Simulation summary

## K2Ge2H4ICl (Pm)
SevenNet-l3i5+D3(BJ) (machine-learned potential) results
remark: doubtful: it relaxed to a cell whose proportions differ from the given one's by over 8%
bulk modulus: 14 GPa

## CsZnCoH6 (P312)
GGA-PBEsol results
bulk modulus: 39 GPa

## Sc2ZnSb4 (P-4m2)
PET-MAD-S 1.6 (machine-learned potential) results
bulk modulus: 62 GPa

## Ba2IrO4 (I4/mmm), in the Sr2IrO4 lattice
SevenNet-l3i5 (machine-learned potential) results
bulk modulus: 187 GPa

## SrRhCuGe2 (I-4m2)
MACE-MPA-0 (machine-learned potential) results
bulk modulus: 68 GPa

## NaLi2Rh3O6 (R-3)
MACE-MPA-0+D3(BJ) (machine-learned potential) results
bulk modulus: 107 GPa

## LiNbIrTl (F-43m)
WC results
bulk modulus: 163 GPa

## Rb2AuCuTe2 (C2/m)
PET-OMat-S+D3(BJ) (machine-learned potential) results
bulk modulus: 15 GPa

## CrAs2 (chromium diarsenide) (P63/mmc)
PET-OMat-S (machine-learned potential) results
bulk modulus: 90 GPa

## PdRu5Ge3 (Amm2)
MACE-MPA-0 (machine-learned potential) results
bulk modulus: 212 GPa

## CoPd5 (R32)
PET-OMat-S (machine-learned potential) results
bulk modulus: 156 GPa

## Ba2Fe2OSe2F2 (I4/mmm)
r²SCAN results
bulk modulus: 71 GPa

## RbUF6 (R-3)
GGA-PBEsol results
bulk modulus: 11 GPa

## InGaS2 (P3m1), in the InGaSe2 lattice
r²SCAN+D3(BJ) results
bulk modulus: 11 GPa

## Pd7Al (I4/mmm)
SevenNet-l3i5 (machine-learned potential) results
bulk modulus: 178 GPa

## Sn3STe2 (C2/m), in the Ge3STe2 lattice
PET-OMat-S (machine-learned potential) results
bulk modulus: 72 GPa

## Sc4Ag2HgAl (R-3m), on the lattice of Sc4Ag2ZnAl
r²SCAN results
bulk modulus: 101 GPa

## Pd3Al (Pm-3m), in the Pd3Sn lattice
r²SCAN results
bulk modulus: 104 GPa

## HfNi6As (P4/mmm)
MACE-MPA-0 (machine-learned potential) results
bulk modulus: 177 GPa

## YOBr (yttrium oxybromide) (R-3m)
PET-OMAD-S+D3(BJ) (machine-learned potential) results
bulk modulus: 50 GPa

## Sc2BiS (R-3m)
MACE-MPA-0 (machine-learned potential) results
bulk modulus: 76 GPa

## Sc3BiO7 (Cmcm)
SevenNet-0 (machine-learned potential) results
bulk modulus: 153 GPa

## FePt6Ag (P4/mmm)
MACE-MPA-0 (machine-learned potential) results
bulk modulus: 213 GPa

## MgLa3N (Pmmm)
r²SCAN results
bulk modulus: 43 GPa